With r2SCAN meta-GGA, we obtain for ZrGa2 (space group Cmmm) a rms displacement at 298 K (Zr, a) of 0.066 Å, a rms displacement at 298 K (Zr, b) of 0.065 Å, a rms displacement at 298 K (Zr, c) of 0.068 Å, a rms displacement at 298 K (Ga, a) of 0.084 Å, a rms displacement at 298 K (Ga, b) of 0.088 Å and a rms displacement at 298 K (Ga, c) of 0.085 Å.